According to PBEsol on HSE06 geometries, hafnium-site niobium neighboring oxygen-site sulfur (NbHf–SO) in monoclinic hafnium oxide [P21/c] (charge -1, spin 1, on the O site with 3 Hf at a mean 2.08 Å, about C1 symmetry, nucleus: O with 3 Hf at 2.12 to 2.23 Å and 1 Nb at 2.24 Å, 2.24 Å from the atom with the most spin) has a ¹⁷O isotropic hyperfine coupling constant of 1.78 MHz, a ¹⁷O dipolar hyperfine coupling T (A∥ = a_iso + 2T) of 1.61 MHz, an e²qQ/h for ¹⁷O of -1.51 MHz and a net spin within the atom's Voronoi cell of 0.059 electrons.